Computed values

HSE run on RbNa2CuO2 [I4/mmm, No. 139] finished: computed band gap Eg = 3.33 eV
HSE run on SrAu2AgZn2 [P-3m1, No. 164] finished: computed band gap Eg = 0.00 eV
GGA-PBEsol run on InGa3As2SbP [Pm, No. 6] finished: computed band gap Eg = 0.00 eV
HSEsol run on In4NP3 [R3m] finished: computed band gap Eg = 0.00 eV
rSCAN run on RbSnH [P21/m, No. 11] finished: computed band gap Eg = 0.71 eV
DD-r²SCANH run on CsRbH4N2 [Pm, No. 6], +3% biaxial strain parallel to (001), zero out-of-plane strain finished: computed band gap Eg = 5.19 eV
mBEEF run on In2SnS [I-42d, No. 122], uniaxial ε_[110] = +2.25%, ε⊥ = 0 finished: computed band gap Eg = 0.00 eV
optB86b-vdW run on ZrVGa [P4/nmm, No. 129] finished: computed band gap Eg = 0.00 eV